DFT results

ZrNCl (R-3m), at 600 K by r2SCAN+rVV10 → lattice thermal conductivity (a) 9.6 W/(m K), lattice thermal conductivity (b) 9.6 W/(m K), lattice thermal conductivity (c) 0.99 W/(m K)
Li3NaGeO4 (I41/a, tetragonal), at 300 K by r2SCAN → lattice thermal conductivity 1.9 W/(m K), isotopically pure lattice thermal conductivity 1.9 W/(m K), lattice thermal conductivity in 100 nm grains 1.7 W/(m K), lattice thermal diffusivity 0.67 mm²/s, isochoric heat capacity 2.86 MJ/(m³ K), heat capacity weighted anharmonic linewidth percent of frequency 4.5
MgFeF4 (Cmmm), at 300 K by r2SCAN+U → lattice thermal conductivity (a) 7.6 W/(m K), lattice thermal conductivity (b) 8.7 W/(m K), lattice thermal conductivity (c) 11 W/(m K)
beta-CrAsO4, at 600 K by r2SCAN+U → lattice thermal conductivity (a) 7.8 W/(m K), lattice thermal conductivity (b) 8.8 W/(m K), lattice thermal conductivity (c) 7.7 W/(m K)
EuAl3B4O12 (C2, monoclinic), at 600 K by r2SCAN → lattice thermal conductivity (a) 3.4 W/(m K), lattice thermal conductivity (b) 3.4 W/(m K), lattice thermal conductivity (c) 3.2 W/(m K)
RuScSbO6 (P42nm, tetragonal), at 600 K by r2SCAN → lattice thermal conductivity 10 W/(m K), isotopically pure lattice thermal conductivity 10 W/(m K), lattice thermal conductivity in 100 nm grains 7.0 W/(m K), lattice thermal diffusivity 3.1 mm²/s, isochoric heat capacity 3.32 MJ/(m³ K), heat capacity weighted anharmonic linewidth percent of frequency 2.1
Hf2Se3S (Pmn21, orthorhombic), at 600 K by r2SCAN+rVV10 → lattice thermal conductivity (a) 5.1 W/(m K), lattice thermal conductivity (b) 4.4 W/(m K), lattice thermal conductivity (c) 0.75 W/(m K)
Ba8Te4Se3S (R-3m, rhombohedral), at 300 K by r2SCAN+rVV10 → lattice thermal conductivity 3.7 W/(m K), isotopically pure lattice thermal conductivity 3.8 W/(m K), lattice thermal conductivity in 100 nm grains 2.6 W/(m K), lattice thermal diffusivity 3.6 mm²/s, isochoric heat capacity 1.04 MJ/(m³ K), heat capacity weighted anharmonic linewidth percent of frequency 1.5